When Co1 Fe1 Ge1 Si1 Y1 (space group Pmn2₁) (superlattice period 2 + 2) is calculated with PET-OMat-S (machine-learned potential), the bulk modulus B is 134 GPa.

We ran WC on Fe3Al (space group Fm-3m) and found that its net magnetic moment μ is 1.43 μ_B/atom. As measured, it has a saturation moment per atom of 1.3 μB.

When Ag1 Ir2 Pt1 W4 (space group Pmm2) is calculated with SevenNet-0 (machine-learned potential), the volume is 15.6 Å^3/atom.

When ZrSnSSe3 (space group Cm) is calculated with rVV10, the formation energy is -0.82 eV atom⁻¹.

We ran r²SCAN on Ca1 S1 Se1 Y1 (space group P4mm) (superlattice period 4 + 4) and found that its mean density of states in a window of roughly ±0.4 eV centred on EF is 0.295 states/eV per atom.

We ran rMS-RPBEl on a sheet of Ga1 Ni3 Te2 (parallel-stacked bilayer, Te on top of Te) and found that its mean density of states in a window of roughly ±0.2 eV centred on EF is 0.586 states/eV per atom.

We ran GGA-PBEsol on Ni4 Si1 (space group I4/m) and found that its formation energy is -0.38 eV atom⁻¹.

When Ir3Rh3Sn2 (space group R-3m) (2 + 2 superlattice) is calculated with PET-OMAD-S (machine-learned potential), the volume is 15.1 Å^3/atom.

When O8 Si2 Ti1 W1 (space group Pmm2) (superlattice period 2 + 2) is calculated with r²SCAN, the formation energy is -2.67 eV atom⁻¹.

We ran HSE on ordered Zr₀.₅Ti₀.₅Co₂ (space group F4̄3m) and found that its volume is 12.4 Å^3/atom.

When Fe1 Ga1 Hf1 Ir1 (space group F4̄3m) is calculated with HSE, the calculated energy band gap is 1.12 eV.

When Fe2 Ni1 Pt3 (space group P4/mmm) is calculated with PET-OMat-S (machine-learned potential), the formation energy is -0.20 eV atom⁻¹.

When Ta2NiRh (space group Pmm2) (1 + 1 superlattice) is calculated with GGA-PBEsol, the volume is 14.8 Å^3/atom.

When MoIr2Ga (space group P4/mmm) is calculated with GGA-PBEsol, the formation energy is -0.40 eV atom⁻¹.

When ordered Cr₂Al₀.₅Ga₀.₅ (space group P4/mmm) (superlattice period 1 + 1) is calculated with r²SCAN (remark: doubtful), the D_calc is 6.280 g/cc, the mean nearest-neighbor separation is 2.560 angstrom, the a-axis length is 3.022 angstrom, the c is 8.824 angstrom, the Al–neighbour distance averaged over the 14 closest atoms is 2.779 angstrom and the Ga–neighbour distance averaged over the 14 closest atoms is 2.776 angstrom.

When ordered MnCoSi₀.₅Ge₀.₅ (space group P6̄m2) (superlattice period 1 + 1) is calculated with DFT-LDA, the mean density of states in a window of roughly ±0.4 eV centred on EF is 0.840 states/eV per atom, the spin polarisation of the electronic states near the Fermi level is -17.64 %, the GH is 85.28 GPa, the Young's modulus (Voigt–Reuss–Hill average) is 227.8 GPa, the highest Γ-point phonon frequency of the simulation cell is 395.0 cm^-1 and the largest atomic spin magnetic moment is 2.047 μB.

When a sheet of NiO₂ (nickel(IV) oxide) is calculated with HSE06+D3, the calculated minimum vertical band gap is 3.225 eV.

We ran PBEsol+D3 on Ga2SnBi2 (space group I4/mmm) and found that its mean density of states in a window of roughly ±0.4 eV centred on EF is 0.465 states/eV per atom.

We ran GGA-PBEsol on Al1 Co2 Cu1 Ga1 Ti1 (space group Pmc2₁) (superlattice period 2 + 2) and found that its volume is 12.2 Å^3/atom.

When wurtzite GaAs (space group P63mc) is calculated with HSE, the directionally averaged hole effective mass (harmonic mean) is 0.157 m_0. When GaAs (phase not stated) is measured, the hole mass is 0.082 m_e (smallest effective mass).

We ran SOGGA on Al1 Ga1 Ni1 Pt2 Ti1 (space group Pmm2) (superlattice period 1 + 1) and found that its mean density of states in a window of roughly ±0.4 eV centred on EF is 0.671 states/eV per atom.

When Al2 Mg2 Zn1 (space group P2/m) is calculated with HSE (remark: doubtful), the mean density of states in a window of roughly ±0.4 eV centred on EF is 0.321 states/eV per atom.

We ran PBEsol+DMFT on Sc4Co3Ga (space group P4/mmm) and found that its largest screened d-shell local moment in the paramagnetic phase is 0.267 μB, its maximum short-time (τ = 0) d-shell moment is 1.428 μB and its quasiparticle mass renormalisation is 1.462.

We ran r²SCAN on Ag4 Au1 Pt1 (space group P3̄m1) (superlattice period 1 + 1) and found that its formation energy is -0.04 eV atom⁻¹.

We ran r²SCAN on AgCuIn2 (space group P-6m2) and found that its mean density of states in a window of roughly ±0.4 eV centred on EF is 0.313 states/eV per atom.

When Bi1 Ca1 O4 Sb1 (space group Cm) (superlattice period 1 + 1) is calculated with GGA-PBEsol, the calculated energy band gap is 1.85 eV.

We ran GGA-PBEsol on Co2 Ni2 Si6 Ta1 V1 (space group Pm) (superlattice period 2 + 2) and found that its calculated energy band gap is 0.00 eV.

We ran HISS+SOC on S2 Se1 Sn1 Te1 Zr1 (space group Pm) (superlattice period 1 + 1) and found that its mean density of states in a window of roughly ±0.4 eV centred on EF is 0.134 states/eV per atom.

When EuAgAs (space group P63/mmc) is calculated with GGA-PBEsol, the spin polarisation of the electronic states near the Fermi level is 97.06 % and the largest atomic spin magnetic moment is 6.582 μB.

We ran GGA-PBEsol on As1 Ga2 In1 P1 Sb1 (space group Pmm2) (superlattice period 1 + 1) and found that its volume is 25.3 Å^3/atom.

When Ba1 Co1 Fe1 P2 (space group I4̄m2) is calculated with DFT-LDA (remark: doubtful: it includes the strain energy of another functional's geometry), the formation energy is -1.01 eV atom⁻¹.

We ran GGA-PBEsol on Co2 Fe1 Mn8 Pt1 (space group Pm) (remark: doubtful) and found that its net magnetic moment μ is 0.01 μ_B/atom.